According to RPBE ΔSCF on r2SCAN+rVV10 geometries, a surface Ru atom (bonded to H and 9 Ru, and to Si of the adsorbate; 1.1 Å below the adsorbate-free surface's top heavy atom) beside reacted SiH2I2 (split into HISi (on O and Ru), H (on Ru) and I (on Ru)) on Ru(0001) slab with an ordered (2×2) overlayer of O adatoms in threefold hcp positions (¼ monolayer) (coverage 0.99 per nm²) (remark: its lab check passed, but had no case like this; other products may be lower) has a Ru 3d5/2 core-level binding energy (CLBE, Fermi-level reference, aligned to one measured peak) of 279.73 eV and a Ru 3d5/2 CLS relative to the substrate component of -0.27 eV.

According to r2SCAN ΔSCF on r2SCAN+rVV10 geometries, a surface Ru atom (bonded to H, 6 Al and 4 Ru, and to Si of the adsorbate; 0.1 Å above the adsorbate-free surface's top heavy atom; one of 2 alike) beside reacted SiH4 (split into SiH2 (on Ru) and 2 × H (on Ru)) on bare RuAl(110) (coverage 1.00 per nm²) (remark: its lab check passed, but had no case like this; its calibration, in a metal, may not carry over; other products may be lower) has a Ru 3d5/2 core-level binding energy (CLBE, Fermi-level reference, aligned to one measured peak) of 278.93 eV.